Task: estimate the DFT-r2SCAN result for the Mg-Cu-Al compound MgCuAl (Amm2, orthorhombic).
Answer: DOS at the Fermi level 0.25 per eV per atom

Q: What does DFT-r2SCAN give for Zr6Zn23B (Fm-3m)?
A: The DOS at the Fermi level is 0.33 per eV per atom.